r2SCAN with HSE06 band edges predicts that a lanthanum-for-gallium substitution (La_Ga) in Ga3AlP4 (P-43m, no. 215) (ordered alloy, under the most favorable growth conditions for the defect, Δμ_La = -2.62 eV and Δμ_Ga = -0.05 eV relative to the elemental phases) (remark: not converged with the cell's size; not checked against measurements) has an energy of formation for net charge +1 with the electron chemical potential at the VBM of 2.89 eV, an energy of formation for net charge 0 with the electron chemical potential at the VBM of 2.93 eV, an energy of formation for net charge -2 with the electron chemical potential at the VBM of 8.28 eV and a formation energy for EF in the middle of the band gap of 2.93 eV. r2SCAN+rVV10 with HSE06 band edges predicts that B on Sb's site in stibnite Sb2S3 (Pnma) (on the 4c site with 6 S neighbours at a mean 2.84 Å, in the growth that favours it most, with chemical potentials relative to the elements of -0.54 eV for B and -0.14 eV for Sb) (remark: not checked against measurements) has an energy of formation for net charge 0 with the electron chemical potential at the VBM of 0.83 eV and a formation energy for EF in the middle of the band gap of 0.83 eV. r2SCAN with HSE06 band edges gives a phosphorus-for-oxygen substitution (P_O) in MgZnO2 (Pmc21, no. 26) (ordered alloy, Wyckoff position 2a, neighbors: 2 Mg + 2 Zn, mean distance 1.98 Å, optimal growth conditions for incorporation on this site, element-referenced chemical potentials P: -1.41 eV, O: -3.28 eV) (remark: an unsure finite-size correction; the host itself is unstable; the chemical potentials are unsure; not checked against measurements) an energy of formation for net charge +7 with the electron chemical potential at the VBM of -4.68 eV. r2SCAN with HSE06 band edges + a polaron self-interaction correction gives a lithium-for-silicon substitution (Li_Si) in ZrSiO4 (I41/amd, no. 141) (best-case growth conditions for incorporation, μ_Li = -3 eV and μ_Si = -7.11 eV with the elemental standard states as zero) (remark: not checked against measurements) an energy of formation for net charge -2 with the electron chemical potential at the VBM of 9.53 eV. r2SCAN+rVV10 with HSE06 band edges gives a magnesium-for-aluminum substitution (Mg_Al) in GaAlSb2 (P-4m2, no. 115) (ordered alloy, under the most favorable growth conditions for the defect, Δμ_Mg = -0.82 eV and Δμ_Al = -0.48 eV relative to the elemental phases) (remark: not checked against measurements) an energy of formation for net charge -1 with the electron chemical potential at the VBM of 1.01 eV and a formation energy for EF in the middle of the band gap of 0.46 eV. r2SCAN with HSE06 band edges predicts that a cadmium-for-calcium substitution (Cd_Ca) in fluorite CaF2 (best-case growth conditions for incorporation, μ_Cd = -5.32 eV and μ_Ca = -10.54 eV with the elemental standard states as zero) (remark: a lower state may be missing; an unsure finite-size correction; not checked against measurements) has an energy of formation for net charge -4 with the electron chemical potential at the VBM of 34.76 eV. r2SCAN with HSE06 band edges predicts that interstitial Ar in cubic Sc2O3 (Ia-3) (in the growth that favours it most, with chemical potentials relative to the elements of 0 eV for Ar) (remark: a lower state may be missing; the guest may have taken a host atom's site; not checked against measurements) has an energy of formation for net charge +2 with the electron chemical potential at the VBM of 3.13 eV. r2SCAN with HSE06 band edges predicts that interstitial K in Si2CN4 (Aea2) (with chemical potentials relative to the elements of -1.52 eV for K) (remark: a lower state may be missing; the host itself is unstable; the chemical potentials are unsure; not checked against measurements) has an energy of formation for net charge +1 with the electron chemical potential at the VBM of -2.34 eV and a formation energy for EF in the middle of the band gap of 0.54 eV.